First-principles data

We ran HSE06 on the (101) surface of Ge in P43212 (ending in Ge over 2 Ge, from the bulk band edges) and found that its electron affinity χ is 4.53 eV. As measured, Ge (diamond, Fd-3m) has an electron affinity of 4 eV (300 K).
When the (001) SrCo2Sn8 surface in Cccm, orthorhombic (outermost layer half a plane of Sr2Sn2, subsurface Sn) is calculated with r²SCAN, the vacuum work function is 3.12 eV.
When the (010) ZnFe2(AsO4)2(OH)2 surface in P21/c, monoclinic (outermost layer O, subsurface FeAsO3H) is calculated with r2SCAN+U, the Δz of surface O (positive away from the slab center) is 0.01 Å.
We ran HSE06 on B_Al in Cu2AlBSe4 in I-4, tetragonal and found that its ε(0/−2) − Ev is 2.57 eV and its Ec − ε(0/−2) is 0.07 eV.